- rhombohedral La3YSn4O14 (space group R-3m, no. 166): r2SCAN magnetization M 0.00 μ_B/atom
- monoclinic SeO2 (space group P21, no. 4): r2SCAN+rVV10 magnetization M 0.00 μ_B/atom
- tetragonal CaPr2ErZn2 (space group P4/mmm, no. 123): r2SCAN (remark: 4f moments left out; the magnetic order is undecided) magnetization M 0.00 μ_B/atom
- SnAs (space group C2/m): r2SCAN+rVV10 magnetization M 0.00 μ_B/atom
- ZrIn2 (space group I41/amd): r2SCAN+rVV10 magnetization M 0.00 μ_B/atom
- orthorhombic Zr6O5 (space group Imm2, no. 44): r2SCAN magnetization M 0.00 μ_B/atom
- Cs2In2Sb2I (space group Immm): r2SCAN+rVV10 magnetization M 0.00 μ_B/atom
- Nb2Mn3Ni (space group P63/mmc): r2SCAN magnetization M 0.00 μ_B/atom
- tetragonal Ba5SnBr4 (space group I4/m, no. 87): r2SCAN magnetization M 0.00 μ_B/atom
- tetragonal BaPtSi3 (space group I4mm, no. 107): r2SCAN magnetization M 0.00 μ_B/atom
- PbThN2 (space group R-3m): r2SCAN+rVV10 magnetization M 0.00 μ_B/atom
- Te2O5 (space group C2/c): HSE06 magnetization M 0.00 μ_B/atom